Simulation summary

## unsupported (101) thin film of I41/amd anatase TiO2 with a thickness of 6 metal-atom layers, (2×1) slab cell, clean, 2 Al-for-Ti substitution and 1 V_O per 39 Å² surface unit cell, dopants in the surface cation plane
r2SCAN+rVV10 results
remark: not checked against measurements
solution energy (taking up corundum and giving off rutile TiO2): 0.763 eV per Al
vacuum-level step change ΔΔE_vac (doped minus undoped, dopant side minus opposite side): -0.50 eV

## slab model of the tetragonal HfO2 (101) surface (P42/nmc, free-standing, 6 cation layers), indexed on a 3.6 × 3.6 × 5.2 Å cell, with 2 H2O taken up on each face, doped with 2 Al for Hf and 1 O vacancy per 45 Å² cell, dopants in the second cation layer at the face with the lower vacuum level before doping
r2SCAN+rVV10 results
remark: not checked against measurements; includes the doped film's leaving its phase
E_sol(Al) w.r.t. α-Al₂O₃ and monoclinic HfO2: 0.544 eV per Al

## unsupported (001) nanosheet comprising 6 cationic layers of antipolar Pbca-ZrO2, clean film indexed on a 10.1 × 5.3 × 5.1 Å cell, 1 Al_Zr with 1 interstitial H per 53 Å² surface supercell, dopants in the outer cation layer
one-shot HSE06 on r2SCAN+rVV10 orbitals and geometries results
remark: not checked against measurements
Al dopant formation energy with α-Al2O3 and H2O as sources and monoclinic ZrO2 as sink: -0.715 eV per Al

## isolated GaN(0001) slab of 7 cation planes built from the P6_3mc wurtzite phase, 2×2 cell (35 Å²), OH⁻ on the +P face and H⁺ on the −P face, 3 each, 1 Al-for-Ga substitution(s) in the middle layers
r2SCAN on r2SCAN+rVV10 geometries results
remark: not checked against measurements
solution energy (taking up wurtzite AlN and giving off wurtzite GaN): 0.029 eV per Al